| Crystal | Space group | Case | expt. | Method | Result |
|---|---|---|---|---|---|
| NaAl4W3Re4O27 | Pmc21 | - | - | r2SCAN | mass per unit volume 6.12 g/cm3; E_hull (compound itself excluded from the hull) 48 meV per atom; cohesive energy (E_coh) 6.05 eV per atom; N(EF) 0.08 per eV per atom |
| layered LiRhO2 | R-3m, No. 166 | - | - | TASK | calculated energy band gap 1.98 eV |
| NiSi2 | Fm-3m | - | - | G₀W₀@r2SCAN | hot-electron lifetime at 2 eV (G0W0) 10.6 fs; inelastic mean free path of electrons at 2 eV from one-shot GW 8.1 nm; inelastic mean free path of electrons at 5 eV from one-shot GW 4.0 nm; inelastic lifetime τ of 2 eV holes in the G0W0 approximation 13.1 fs; inelastic scattering length of holes at 2 eV in the G0W0 approximation 9.0 nm |
| K3Pb5ThF17 | P1, No. 1 | - | - | r2SCAN | calculated energy band gap 4.60 eV |
| Po3Se4 | P-1, No. 2 | - | - | r2SCAN+rVV10, from the Fermi surface | average plasma frequency ωp 0.46 eV |
| Al7O3(PO4)5 | C2 | - | - | r2SCAN | formation energy -2.90 eV per atom |
| GaAl2C | R-3m, No. 166 | - | - | r2SCAN | vF (rms) 11.74 10⁵ m/s; plasma energy along the a direction 6.12 eV; ħω_p,b 6.12 eV; c-axis plasma energy ħω_p 1.23 eV |
| BaSe2 | C2/c | temperature: 300 | - | Boltzmann equation in r2SCAN+rVV10 | direction-averaged lattice contribution to the thermal conductivity at room temperature from Boltzmann transport theory at the r2SCAN level 1.91 W/(m K); ratio of maximum to minimum directional lattice thermal conductivity at room temperature from the Boltzmann transport equation with the r2SCAN functional 1.52; proportion of κL due to wave-like phonon tunnelling at room temperature (Boltzmann equation, r2SCAN) 5.77 % |
| FeAlN2 | Pna21 | - | - | HSE06 | calculated direct gap Eg^dir 3.41 eV |
| CrVN2 | P-3m1, No. 164 | - | - | revTPSS | net spin moment 0.00 μ_B/atom |
| BiSbTe3 | R3m | (11-20) surface | - | r2SCAN+rVV10 | γ_surf 0.47 J/m² |
| VMo2 | P-3m1, No. 164 | - | - | PBEsol | square-wire resistivity ρ (w = 8 nm, T = 300 K) 9.6 uOhm cm |
| Ni2PdPtO6 | R3, No. 146 | - | - | r2SCAN+U | G-modulus 82 GPa; Young modulus 217 GPa |
| beta-silicon carbide | - | - | band gap = 2.2 eV (3C, 298 K) | DD-RSH-CAM | calculated energy band gap 2.46 eV |
| Mn5Sc2S8 | I4/mmm | - | - | HSE06 | calculated direct gap Eg^dir 0.94 eV |
| La3Ni2TaO9 | P2_1/c, No. 14 | - | - | r2SCAN+U | G-modulus 72 GPa; Young modulus 188 GPa |